When Mg/O co-substituted wurtzite GaN (4.17% of cation sites Mg, 4.17% of anion sites O) (stress-free, Ga46Mg2N46O2 SQS supercell, one configuration) is calculated with HSE06 (remark: the same calculation in r2SCAN+rVV10 missed its lab check), the optical permittivity perpendicular to c is 4.99 and the optical permittivity along c is 5.12.
We ran r2SCAN on an In atom (bonded to 5 O at 2.05 to 2.19 Å) in amorphous phase of In-Ga-Zn-O with 4:1:1 cation stoichiometry (quenched, defect-free, sample ID 2) (remark: such values missed their lab check, which had only other elements; a learned potential made the glass; the sign means little, as η is near 1) and found that its quadrupole coupling C_Q of ¹¹⁵In is 82 MHz and its field-gradient asymmetry η is 0.96.
When the reaction O-H* + SiMe3(NMe2) → O-SiMe3* + HNMe2 (SiMe3(NMe2) = (dimethylamino)trimethylsilane) on Cu2O(100) with 5.6 bridging OH per nm² (a model of copper's native oxide) (1.43 nm² cell) is calculated with HSE06-D3(BJ)//r²SCAN+rVV10 (remark: r2SCAN+rVV10 missed its lab check on barriers), the activation barrier (from the adsorbed state) is 0.92 eV and the transition-state energy (relative to the separated reactants) is -0.13 eV.
When the gas-phase ion-pair formation e⁻ + Hf(EtCp)(NMe2) → Hf(NMe2)⁺ + EtCp⁻ + e⁻ is calculated with r²SCAN-D4//ωB97X-D3(BJ) (remark: not checked against measurements), the thermochemical threshold energy at 0 K is 8.40 eV.
When an interstitial N atom in 2H-WS2 (P6_3/mmc) is calculated with DD-RSH-CAM (remark: a lower state may be missing; this method missed its lab check on levels), the emission width at 300 K (electron capture at charge 0) is 0.22 eV.
When the gas-phase dissociative electron attachment e⁻ + GeH3Br → GeH3⁻ + Br is calculated with PBE0-D3(BJ)//ωB97X-D3(BJ) (remark: not checked against measurements), the thermochemical threshold energy at 0 K is 1.92 eV.
When the elementary step SiH2I2* + * → SiH2I* + I* on C54-TiSi2(111) with Si termination is calculated with harmonic transition-state theory on RPBE//rev-vdW-DF2 (remark: a pose with a barely broken bond is lower; it probably has a faster way to split; the reactant is unbound in this method, so this means little), the log10 of the forward rate constant in s⁻¹ (200 °C) is 10.2, the log10 of the forward rate constant in s⁻¹ (300 °C) is 10.6 and the log10 of the forward rate constant in s⁻¹ (400 °C) is 10.9.
We ran harmonic transition-state theory on optB88-vdW//rev-vdW-DF2 on the surface reaction CH3N_ads → CH2N_ads + H_ads on single-crystal Mo(110) (remark: the same calculation in rev-vdW-DF2 missed its lab check on barriers) and found that its log10 of the forward rate constant in s⁻¹ (200 °C) is 7.6, its log10 of the forward rate constant in s⁻¹ (300 °C) is 8.4, its log10 of the forward rate constant in s⁻¹ (400 °C) is 9.0 and its log10 of the backward rate constant in s⁻¹ (300 °C, per site at unit coverages) is 7.1.